DFT results

tetragonal Rb2NaYF6 [I4/m] by r2SCAN+rVV10 => net magnetic moment 0.00 μB per atom
tetragonal KAuSe2 [P4/mbm] by DFT-HSE06 => computed least direct gap 1.95 eV